According to r2SCAN, Ca2HfTiAs4 (P2/m) has an ε″ (interband, 0.5 eV) of 4.8, an ε″ (interband, 0.75 eV) of 8.0, an ε″ (interband, 1 eV) of 19, an ε″ (interband, 1.25 eV) of 21, an ε″ (interband, 1.5 eV) of 18 and an ε″ (interband, 2 eV) of 9.3. According to r2SCAN, LiO₃Re (R3c, no. 161) has a partial DOS of Re 5d states at E_F per eV and Re atom of 1.34 and a partial DOS of O 2p states at E_F per eV and O atom of 0.23. At the r2SCAN level, Sb₃Ti₂Zn (P4̄m2, no. 115) shows a first-neighbor distance r(Zn–Sb) of 2.71 Å and a first-neighbor distance r(Ti–Sb) of 2.86 Å. According to r2SCAN, In₂LaPt (Cmcm, no. 63) has a La 5d orbital occupancy per atom of 2.1, a normalized first moment of the occupied La 5d projected density of states about E_F of -2.43 eV, a La 4f orbital occupancy per atom of 0.2, a normalized first moment of the occupied La 4f projected density of states about E_F of -1.85 eV, a Pt 5d orbital occupancy per atom of 8.9 and a normalized first moment of the occupied Pt 5d projected density of states about E_F of -3.32 eV. At the r2SCAN level, AgGaZn₆ (Amm2, no. 38) shows a partial DOS of Ag 4d states at E_F per eV and Ag atom of 0.049, a partial DOS of Zn 3d states at E_F per eV and Zn atom of 0.009, a partial DOS of Ga 4s states at E_F per eV and Ga atom of 0.081 and a partial DOS of Ga 4p states at E_F per eV and Ga atom of 0.39. According to r2SCAN+rVV10, C₄H₄CuIN₂S (P1̄, no. 2) has a H 1s orbital occupancy per atom of 0.6, a band center ε_1s − E_VBM of occupied H states of -7.96 eV, a S 3p orbital occupancy per atom of 4.3, a band center ε_3p − E_VBM of occupied S states of -3.38 eV, an I 5p orbital occupancy per atom of 5.6 and a band center ε_5p − E_VBM of occupied I states of -2.34 eV. According to r2SCAN, CaCu4As2 (R-3m) has a mean imaginary dielectric constant ε₂ due to interband transitions at wavelengths of 800 to 2500 nm of 5.8. According to HSE06, Dion–Jacobson layered perovskite Ca₂NaNb₄O₁₃Rb has a calculated lowest direct bandgap of 3.65 eV and a calculated band gap with SOC of 3.01 eV. According to r2SCAN, Fe₂P₂Sc (I4/mmm, no. 139) has a spectral reflectance R(λ) at 450 nm of 41 %, a spectral reflectance R(λ) at 550 nm of 44 %, a spectral reflectance R(λ) at 633 nm of 42 % and a spectral reflectance R(λ) at 650 nm of 42 %. According to r2SCAN+U, Mg₂MnO₆Pu (R3, no. 146) has a calculated lowest direct bandgap of 0.79 eV and a calculated band gap with SOC of 0.60 eV. At the r2SCAN level, NaBaLaH6 (P3) shows a CBM effective mass of 0.96 m_0. According to r2SCAN+rVV10, BrLa₅Sb₃ (P6₃/mcm, no. 193) has an absolute value of the nuclear quadrupole coupling constant of bromine of 40.1 MHz and a highest Br NQR frequency of 20.1 MHz. According to r2SCAN, CaCu₂P₂ (I4/mmm, no. 139) has a volume-specific absorption cross-section σ_abs/V of a small sphere in H₂O (400–700 nm) of 9.8 μm²/μm³ and a volume-specific absorption cross-section σ_abs/V of a small sphere in H₂O (700–1350 nm) of 3.2 μm²/μm³. According to r2SCAN, F₈KSrZn₂ (I4̄, no. 82) has a ΔE_f of -2.81 eV/atom. At the r2SCAN level, C₃Hf₈N₃P₂ (P3̄m1, no. 164) shows a principal component of the electric field gradient at the phosphorus site of 0.32 ×10²¹ V/m² and an EFG asymmetry parameter η at the P site of 0.00. According to r2SCAN, La2EuS4 (I-42d) has a calculated band-gap energy of 0.38 eV. According to r2SCAN+U, B₅CoHoO₁₀ (P2₁/c, no. 14) (remark: 4f moments left out) has a log-log slope of magnetic moment versus volume of -0.01 and a bulk modulus B of 162 GPa. At the r2SCAN level, NbTaZr (I4mm, no. 107) shows a principal component of the electric field gradient at the zirconium site of -8.38 ×10²¹ V/m², an EFG asymmetry parameter η at the Zr site of 0.00, an absolute value of the nuclear quadrupole coupling constant of zirconium of 35.7 MHz, a highest Zr NQR frequency of 10.7 MHz, a principal component of the electric field gradient at the tantalum site of 14.3 ×10²¹ V/m² and an EFG asymmetry parameter η at the Ta site of 0.00. At the r2SCAN+U level, Cl₆NaPuSr (P3̄1c, no. 163) shows a modulus of the Pu atomic spin moment with SO coupling of 4.56 Bohr magnetons and a net spin moment with SOC of 4.86 μB per formula unit. According to r2SCAN+U+rVV10, I₃RbV (P6₃cm, no. 185) has a first-neighbor distance r(V–I) of 2.85 Å and a first-neighbor distance r(Rb–I) of 3.68 Å. According to r2SCAN, As₂BPd₈ (C2/m, no. 12) has an ε″ (interband, 0.5 eV) of 41, an ε″ (interband, 0.75 eV) of 32, an ε″ (interband, 1 eV) of 34, an ε″ (interband, 1.25 eV) of 32, an ε″ (interband, 1.5 eV) of 26 and an ε″ (interband, 2 eV) of 17. According to r2SCAN, FSSr (Cmce, no. 64) has a rigidity modulus of 29.5 GPa, a Young's modulus of 76.2 GPa, a Poisson's ratio σ of 0.29, a density ρ of 3.82 g/cm^3, a bulk modulus B of 60.7 GPa and a universal anisotropy of 0.39. At the r2SCAN level, GeSb₂Zr₆ (P6̄2m, no. 189) shows a first-neighbor distance r(Zr–Ge) of 2.71 Å and a first-neighbor distance r(Zr–Sb) of 2.92 Å. At the r2SCAN+U level, CaV(CO3)2 (R-3) shows a basal-plane hole effective mass of 13 m_0.